Computed values

Task: estimate the PW91 result for rutile vanadium(IV) oxide (space group P4_2/mnm) (ε_[001] = +2%, uniaxial).
Answer: total magnetic moment per atom 0.33 μ_B/atom

Q: What does optB88-vdW give for Sc3BiSe2Te4 (space group R3m)?
A: The direction-averaged hole mass mh (harmonic mean) is 0.693 m_e.

Q: What does PBEsol give for ordered Ge0.125Si0.875 (space group Amm2) (+1% (100) biaxial strain)?
A: The longest center-to-vertex distance in the Si coordination polyhedron is 2.414 Å.

Q: What does PBEsol give for SnZrBa2O6 (space group P4/mmm) (under uniaxial strain of +3% in the [001] direction, other dimensions fixed)?
A: The elastic strain energy is 10.64 meV per atom and the σ (uniaxial, tension positive) is 7.898 GPa.

Task: estimate the AM05 result for ordered CdHf0.5Zr0.5O3 (space group Fm-3m) (remark: doubtful).
Answer: density of electronic states g(E) within roughly 0.2 eV on either side of the Fermi level 0.070 states/eV per atom

Q: What does PET-MAD-S 1.6 (machine-learned potential) give for ZrTa7Si8 (space group Pmmm)?
A: The softest optical mode frequency at q = 0 (negative if unstable) is -140.4 1/cm.

Q: What does r2SCAN give for Mn2Sr3O8 (space group R-3m) (lattice parameters set to Ba3Mn2O8 values)?
A: The maximum atom-resolved spin moment is 1.711 μB.

Q: What does SevenNet-l3i5 (machine-learned potential) give for ordered FeCo2In0.5Al0.5 (space group R-3m) (biaxially strained by +3.6% in the (0001) plane, cell otherwise fixed)?
A: The elastic strain energy is 42.11 meV per atom and the average in-plane stress (tensile positive) is 13.46 GPa.

Task: estimate the PBEsol result for spinel Y2CdSe4 (+0.75% [110]/[001] shear strain).
Answer: direction-averaged hole mass mh (harmonic mean) 0.315 m_e, elastic strain energy 0.119 meV per atom and tangential stress 0.176 GPa

Task: estimate the PBE+D3(BJ) result for B2NP (space group P-6m2).
Answer: mean atomic volume 12.1 Å³ per atom

Q: What does r2SCAN give for CrRb2I6O18 (space group P-1)?
A: The total magnetic moment per atom is 0.07 μ_B/atom.

Q: What does r2SCAN give for LaCd4 (space group I4/mmm) (+5.4% shear strain between [100] and [001])?
A: The density of electronic states g(E) within roughly 0.2 eV on either side of the Fermi level is 0.698 states/eV per atom, the elastic strain energy is 5.708 meV per atom and the tangential stress is 1.358 GPa.